First-principles data

## Se8Sn2TiZr [P3m1], neutral missing Se atom (site 8 of 8), 48-site supercell
HSE06+D3(BJ) results
remark: doubtful: the moment doesn't fit the electron count, so bands are partly filled on this k-mesh
net magnetic moment of the simulation cell (spin only): 1.5 μB
maximum site-projected spin moment: 0.193 μB

## stannite-type Cu2Se4SiZn, neutral Zn-on-Si antisite, 32-site supercell
DFT (PBEsol) results
remark: doubtful
net magnetic moment of the simulation cell (spin only): 0.477 μB
maximum site-projected spin moment: 0.026 μB

## CaCoC2O6 [R-3], neutral Ca-on-Co antisite, 40-atom cell
PBEsol+U results
net magnetic moment of the simulation cell (spin only): 9 μB
maximum site-projected spin moment: 2.735 μB

## AlHf3Mn8 [P3m1], neutral missing Hf atom (next to 4 Hf and 12 Mn), 36-site supercell
DFT (PBEsol) results
remark: doubtful
net magnetic moment of the simulation cell (spin only): 0.754 μB
maximum site-projected spin moment: 0.421 μB

## Sr2MoAlO6 [Fm-3m], Ta substituting for Mo, 1 in 4
hybrid DFT (HSE06) results
net magnetic moment of the simulation cell (spin only): 3 μB
maximum site-projected spin moment: 0.793 μB

## double perovskite AlO6Sr2Ta, In-on-Sr substitution, x_In = 25%
DFT (r2SCAN) results
remark: doubtful
net magnetic moment of the simulation cell (spin only): 0.375 μB
maximum site-projected spin moment: 0.123 μB

## antiperovskite Ca3SnO [Pm-3m], C substituting for O, 1 in 8
DFT (r2SCAN) results
remark: doubtful: the moment doesn't fit the electron count, so bands are partly filled on this k-mesh
net magnetic moment of the simulation cell (spin only): 1.25 μB
maximum site-projected spin moment: 0.267 μB

## S5TeZn6 [R3], neutral missing Zn atom (site 1 of 4), 24-site supercell
BEEF-vdW results
remark: doubtful: the moment doesn't fit the electron count, so bands are partly filled on this k-mesh
net magnetic moment of the simulation cell (spin only): 1.405 μB
maximum site-projected spin moment: 0.288 μB

## HfO4Zn2 [Imma], neutral missing Zn atom (4-fold site), 28-site supercell
DFT (PBEsol) results
remark: doubtful: the moment doesn't fit the electron count, so bands are partly filled on this k-mesh
net magnetic moment of the simulation cell (spin only): 1.554 μB
maximum site-projected spin moment: 0.381 μB

## In5Al2As7 [I-4m2], Ti substituting for In (site 3 of 3), 1 in 10
DFT (PBEsol) results
remark: doubtful: the moment doesn't fit the electron count, so bands are partly filled on this k-mesh
net magnetic moment of the simulation cell (spin only): 0.560 μB
maximum site-projected spin moment: 0.472 μB

## AlCuRu [F-43m], Fe-on-Ru substitution, site fraction 1/8
DFT (PBEsol) results
remark: doubtful: the moment doesn't fit the electron count, so bands are partly filled on this k-mesh
net magnetic moment of the simulation cell (spin only): 3.037 μB
maximum site-projected spin moment: 2.644 μB

## AlAs4In5P2 [P3m1], neutral missing P atom (next to 4 In), 48-site supercell
MS1 results
remark: doubtful: the moment doesn't fit the electron count, so bands are partly filled on this k-mesh
net magnetic moment of the simulation cell (spin only): 0.556 μB
maximum site-projected spin moment: 0.050 μB

## CrCs2I6Li [P-3m1], S-on-I substitution, site fraction 1/18
DFT (PBEsol) results
net magnetic moment of the simulation cell (spin only): 8 μB
maximum site-projected spin moment: 3.024 μB

## As6GaIn6P [Imm2], Mg-on-In substitution (site 4 of 6), site fraction 1/12
hybrid DFT (HSE06) results
remark: doubtful
net magnetic moment of the simulation cell (spin only): 0.000 μB
maximum site-projected spin moment: 0.000 μB

## CrCsI3 [Pbcn], Te-on-I substitution (site 1 of 2), site fraction 1/24
DFT (PBEsol) results
net magnetic moment of the simulation cell (spin only): 31 μB
maximum site-projected spin moment: 3.710 μB

## cubic BaO3Sn, P-on-Sn substitution, site fraction 1/8
DFT (LDA) results
remark: doubtful
net magnetic moment of the simulation cell (spin only): 0.000 μB
maximum site-projected spin moment: 0.000 μB

## Sc3In2Al2N7 [R-3m], Zn substituting for In, 16.7% Zn
hybrid DFT (HSE06) results
remark: doubtful
net magnetic moment of the simulation cell (spin only): 0.111 μB
maximum site-projected spin moment: 0.007 μB

## BaMgS2O8 [R-3], neutral Mg vacancy, 48-atom cell
DFT (PBEsol) results
net magnetic moment of the simulation cell (spin only): 2 μB
maximum site-projected spin moment: 0.097 μB

## Ba4SeTe3 [Pmmm], neutral missing Ba atom (site 3 of 3), 32-site supercell
HSE12 results
remark: doubtful
net magnetic moment of the simulation cell (spin only): 2 μB

## CaGe2MnO7 [C2], neutral interstitial Ar atom, 33-site supercell
DD-PBE0 results
net magnetic moment of the simulation cell (spin only): 9 μB
maximum site-projected spin moment: 2.696 μB

## gamma-Ni2O4Si, Nb-on-Ni substitution, site fraction 1/8
DFT (r2SCAN) results
remark: doubtful: the moment doesn't fit the electron count, so bands are partly filled on this k-mesh
net magnetic moment of the simulation cell (spin only): 13.12 μB
maximum site-projected spin moment: 1.652 μB

## HfO4Sn [I-4m2], In-on-Hf substitution, site fraction 1/5
GAM results
net magnetic moment of the simulation cell (spin only): 1 μB
maximum site-projected spin moment: 0.142 μB

## CuC2N3 [Cmcm], Ir substituting for Cu, 1 in 6
DFT (LDA) results
remark: doubtful: the moment doesn't fit the electron count, so bands are partly filled on this k-mesh
net magnetic moment of the simulation cell (spin only): 1.875 μB
maximum site-projected spin moment: 1.071 μB

## InN7Sc4Y2 [Imm2], neutral missing Sc atom (site 2 of 4), 28-site supercell
DFT (PBEsol) results
remark: doubtful
net magnetic moment of the simulation cell (spin only): 0.301 μB
maximum site-projected spin moment: 0.120 μB